DFT results

When cyclo[CH(O)CHCHCHCHCH]* + O* → cyclo[CCHCH(O)CHCHCH]* + OH* on Ru(10-15) is calculated with rev-vdW-DF2, the C-H bond length in the transition state (breaking bond) is 1.41 Å, the length of the forming H-O bond in the transition state is 1.20 Å, the modulus of the imaginary harmonic frequency of the transition structure on a rigid slab is 1340 cm⁻¹, the net Bader charge of the adsorbate at the transition state is -1.58 e and the ΔE_ZPE‡ for the forward reaction is -0.16 eV.